disordered RuO2 layer on Ru(0001), with 3.8 OH per nm² (a model of ruthenium's native oxide) versus amorphous SiO2 with 4.1 OH per nm², initial uptake of (cyclopentadienyl)trimethoxohafnium with no inhibitor, precursor at 10 Pa / transition-state theory on optB88-vdW//r²SCAN+rVV10 (no better than guessing on published processes) (remark: r2SCAN+rVV10 missed its lab check on sticking probabilities; first steps on ideal surfaces, not a film's selectivity; one patch of a glass that a learned potential made; the slab has a lower form; this approach missed its lab check on selectivity; uptake on oxidised Ru may be too high) / log10 of the uptake rate on oxidised Ru over that on SiO2 (150 °C): 0.0 / log10 of the uptake rate on oxidised Ru over that on SiO2 (250 °C): 0.0 / log10 of the uptake rate on oxidised Ru over that on SiO2 (350 °C): 0.1